Calculated properties

We ran binary-encounter-Bethe (BEB) theory on G0W0 levels//ωB97X-D3(BJ) on gaseous Mo(CO)6 (name: hexacarbonylmolybdenum) (remark: not checked against measurements) and found that its total electron-impact ionization cross section at 10 eV is 0.797 Å², its total electron-impact ionization cross section at 12 eV is 1.74 Å², its total electron-impact ionization cross section at 15 eV is 3.05 Å², its total electron-impact ionization cross section at 20 eV is 7.16 Å², its total electron-impact ionization cross section at 30 eV is 14.5 Å² and its total electron-impact ionization cross section at 50 eV is 21.1 Å². We ran binary-encounter-Bethe (BEB) theory on G0W0 levels//ωB97X-D3(BJ) on gaseous CrCl (name: chromium monochloride) (remark: not checked against measurements) and found that its total electron-impact ionization cross section at 10 eV is 0.248 Å², its total electron-impact ionization cross section at 12 eV is 1.00 Å², its total electron-impact ionization cross section at 15 eV is 2.46 Å², its total electron-impact ionization cross section at 20 eV is 4.32 Å², its total electron-impact ionization cross section at 30 eV is 6.56 Å² and its total electron-impact ionization cross section at 50 eV is 8.20 Å². When gaseous GaH2Et (name: ethyldihydridogallium) is calculated with binary-encounter-Bethe (BEB) theory on G0W0 levels//ωB97X-D3(BJ) (remark: not checked against measurements), the total electron-impact ionization cross section at 10 eV is 0.00221 Å², the total electron-impact ionization cross section at 12 eV is 0.399 Å², the total electron-impact ionization cross section at 15 eV is 1.51 Å², the total electron-impact ionization cross section at 20 eV is 3.93 Å², the total electron-impact ionization cross section at 30 eV is 7.19 Å² and the total electron-impact ionization cross section at 50 eV is 9.71 Å². We ran binary-encounter-Bethe (BEB) theory on G0W0 levels//ωB97X-D3(BJ) on gaseous Hf(OMe)4(SMe2) (name: (dimethyl sulfide)tetramethoxohafnium) (remark: not checked against measurements) and found that its total electron-impact ionization cross section at 10 eV is 0.187 Å², its total electron-impact ionization cross section at 12 eV is 1.82 Å², its total electron-impact ionization cross section at 15 eV is 4.98 Å², its total electron-impact ionization cross section at 20 eV is 12.7 Å², its total electron-impact ionization cross section at 30 eV is 23.7 Å² and its total electron-impact ionization cross section at 50 eV is 32.9 Å². We ran binary-encounter-Bethe (BEB) theory on G0W0 levels//ωB97X-D3(BJ) on gaseous Rh(CO)2(NO) (name: dicarbonyl(nitrosyl)rhodium) (remark: not checked against measurements) and found that its total electron-impact ionization cross section at 10 eV is 0.392 Å², its total electron-impact ionization cross section at 12 eV is 1.40 Å², its total electron-impact ionization cross section at 15 eV is 2.76 Å², its total electron-impact ionization cross section at 20 eV is 5.42 Å², its total electron-impact ionization cross section at 30 eV is 9.96 Å² and its total electron-impact ionization cross section at 50 eV is 14.1 Å². We ran binary-encounter-Bethe (BEB) theory on G0W0 levels//ωB97X-D3(BJ) on gaseous MoCl4(NEt2) (name: tetrachloro(diethylamido)molybdenum) (remark: not checked against measurements) and found that its total electron-impact ionization cross section at 10 eV is 0.0960 Å², its total electron-impact ionization cross section at 12 eV is 1.30 Å², its total electron-impact ionization cross section at 15 eV is 5.23 Å², its total electron-impact ionization cross section at 20 eV is 12.9 Å², its total electron-impact ionization cross section at 30 eV is 23.4 Å² and its total electron-impact ionization cross section at 50 eV is 31.5 Å². When gaseous RhMeCl2 (name: dichloro(methyl)rhodium) is calculated with binary-encounter-Bethe (BEB) theory on G0W0 levels//ωB97X-D3(BJ) (remark: not checked against measurements; a ground state's spin is unsure), the total electron-impact ionization cross section at 10 eV is 0.0103 Å², the total electron-impact ionization cross section at 12 eV is 0.469 Å², the total electron-impact ionization cross section at 15 eV is 2.55 Å², the total electron-impact ionization cross section at 20 eV is 6.26 Å², the total electron-impact ionization cross section at 30 eV is 11.2 Å² and the total electron-impact ionization cross section at 50 eV is 15.0 Å². When gaseous SbFCl (name: chlorofluoroantimony) is calculated with binary-encounter-Bethe (BEB) theory on G0W0 levels//ωB97X-D3(BJ) (remark: not checked against measurements), the total electron-impact ionization cross section at 10 eV is 0.170 Å², the total electron-impact ionization cross section at 12 eV is 0.430 Å², the total electron-impact ionization cross section at 15 eV is 1.50 Å², the total electron-impact ionization cross section at 20 eV is 3.53 Å², the total electron-impact ionization cross section at 30 eV is 6.25 Å² and the total electron-impact ionization cross section at 50 eV is 8.34 Å². We ran binary-encounter-Bethe (BEB) theory on G0W0 levels//ωB97X-D3(BJ) on gaseous ZnMe(OMe) (name: methoxo(methyl)zinc) (remark: not checked against measurements) and found that its total electron-impact ionization cross section at 10 eV is 0.0199 Å², its total electron-impact ionization cross section at 12 eV is 0.461 Å², its total electron-impact ionization cross section at 15 eV is 1.40 Å², its total electron-impact ionization cross section at 20 eV is 3.60 Å², its total electron-impact ionization cross section at 30 eV is 6.92 Å² and its total electron-impact ionization cross section at 50 eV is 9.95 Å². When gaseous SiH3Ph (name: phenylsilane) is calculated with binary-encounter-Bethe (BEB) theory on G0W0 levels//ωB97X-D3(BJ) (remark: not checked against measurements), the total electron-impact ionization cross section at 10 eV is 0.208 Å², the total electron-impact ionization cross section at 12 eV is 0.948 Å², the total electron-impact ionization cross section at 15 eV is 3.13 Å², the total electron-impact ionization cross section at 20 eV is 7.31 Å², the total electron-impact ionization cross section at 30 eV is 13.3 Å² and the total electron-impact ionization cross section at 50 eV is 17.7 Å². When gaseous Ga(OiPr) (name: isopropoxogallium) is calculated with binary-encounter-Bethe (BEB) theory on G0W0 levels//ωB97X-D3(BJ) (remark: not checked against measurements), the total electron-impact ionization cross section at 10 eV is 0.124 Å², the total electron-impact ionization cross section at 12 eV is 0.725 Å², the total electron-impact ionization cross section at 15 eV is 2.11 Å², the total electron-impact ionization cross section at 20 eV is 5.12 Å², the total electron-impact ionization cross section at 30 eV is 9.36 Å² and the total electron-impact ionization cross section at 50 eV is 12.9 Å². When gaseous Sb(OEt)3 (name: triethoxoantimony) is calculated with binary-encounter-Bethe (BEB) theory on G0W0 levels//ωB97X-D3(BJ) (remark: not checked against measurements), the total electron-impact ionization cross section at 10 eV is 0.0290 Å², the total electron-impact ionization cross section at 12 eV is 0.811 Å², the total electron-impact ionization cross section at 15 eV is 3.31 Å², the total electron-impact ionization cross section at 20 eV is 9.16 Å², the total electron-impact ionization cross section at 30 eV is 18.0 Å² and the total electron-impact ionization cross section at 50 eV is 25.4 Å². We ran binary-encounter-Bethe (BEB) theory on Hartree-Fock orbitals with an ωB97M-V threshold on gaseous ScEt2(NH2) (name: amidodiethylscandium) (remark: not checked against measurements) and found that its total electron-impact ionization cross section at 10 eV is 0.523 Å², its total electron-impact ionization cross section at 12 eV is 1.49 Å², its total electron-impact ionization cross section at 15 eV is 3.26 Å², its total electron-impact ionization cross section at 20 eV is 7.13 Å², its total electron-impact ionization cross section at 30 eV is 12.6 Å² and its total electron-impact ionization cross section at 50 eV is 17.0 Å². When gaseous Ga(EtCp)Me2 (name: (ethylcyclopentadienyl)dimethylgallium) is calculated with binary-encounter-Bethe (BEB) theory on G0W0 levels//ωB97X-D3(BJ) (remark: not checked against measurements), the total electron-impact ionization cross section at 10 eV is 0.754 Å², the total electron-impact ionization cross section at 12 eV is 1.87 Å², the total electron-impact ionization cross section at 15 eV is 4.85 Å², the total electron-impact ionization cross section at 20 eV is 11.1 Å², the total electron-impact ionization cross section at 30 eV is 19.9 Å² and the total electron-impact ionization cross section at 50 eV is 26.8 Å². We ran binary-encounter-Bethe (BEB) theory on G0W0 levels//ωB97X-D3(BJ) on gaseous SrBr2 (name: strontium dibromide) (remark: not checked against measurements) and found that its total electron-impact ionization cross section at 10 eV is 0.00771 Å², its total electron-impact ionization cross section at 12 eV is 1.88 Å², its total electron-impact ionization cross section at 15 eV is 4.82 Å², its total electron-impact ionization cross section at 20 eV is 8.26 Å², its total electron-impact ionization cross section at 30 eV is 11.9 Å² and its total electron-impact ionization cross section at 50 eV is 13.6 Å². We ran binary-encounter-Bethe (BEB) theory on G0W0 levels//ωB97X-D3(BJ) on gaseous InMe2(OH) (name: hydroxodimethylindium) (remark: not checked against measurements) and found that its total electron-impact ionization cross section at 10 eV is 0.0320 Å², its total electron-impact ionization cross section at 12 eV is 0.558 Å², its total electron-impact ionization cross section at 15 eV is 1.80 Å², its total electron-impact ionization cross section at 20 eV is 4.63 Å², its total electron-impact ionization cross section at 30 eV is 8.60 Å² and its total electron-impact ionization cross section at 50 eV is 12.1 Å². We ran binary-encounter-Bethe (BEB) theory on G0W0 levels//ωB97X-D3(BJ) on gaseous MgH2 (name: magnesium dihydride) (remark: not checked against measurements) and found that its total electron-impact ionization cross section at 10 eV is 0.0194 Å², its total electron-impact ionization cross section at 12 eV is 0.590 Å², its total electron-impact ionization cross section at 15 eV is 1.69 Å², its total electron-impact ionization cross section at 20 eV is 2.96 Å², its total electron-impact ionization cross section at 30 eV is 4.10 Å² and its total electron-impact ionization cross section at 50 eV is 4.43 Å². We ran binary-encounter-Bethe (BEB) theory on G0W0 levels//ωB97X-D3(BJ) on gaseous W(CO)5(N2) (name: pentacarbonyl(dinitrogen)tungsten) (remark: not checked against measurements) and found that its total electron-impact ionization cross section at 10 eV is 1.04 Å², its total electron-impact ionization cross section at 12 eV is 2.09 Å², its total electron-impact ionization cross section at 15 eV is 3.48 Å², its total electron-impact ionization cross section at 20 eV is 7.68 Å², its total electron-impact ionization cross section at 30 eV is 15.0 Å² and its total electron-impact ionization cross section at 50 eV is 21.6 Å². When gaseous Mn(OH)(acac) (name: (acetylacetonato)(hydroxo)manganese) is calculated with binary-encounter-Bethe (BEB) theory on G0W0 levels//ωB97X-D3(BJ) (remark: not checked against measurements), the total electron-impact ionization cross section at 10 eV is 0.182 Å², the total electron-impact ionization cross section at 12 eV is 0.899 Å², the total electron-impact ionization cross section at 15 eV is 2.63 Å², the total electron-impact ionization cross section at 20 eV is 6.88 Å², the total electron-impact ionization cross section at 30 eV is 13.3 Å² and the total electron-impact ionization cross section at 50 eV is 19.3 Å².